First-principles data

Crystal  Symmetry  Functional  Result
Fe8Al3  R-3m  DFT (r2SCAN)  largest local moment 2.65 Bohr magnetons; magnetization 1.70 T; absolute spin polarisation at the Fermi level 52 %; energy gain of the FM state over the most stable alternative spin configuration 39 meV per magnetic atom
Ni4InSb12  Im-3  DFT (r2SCAN)  net magnetization 0.00 μB/atom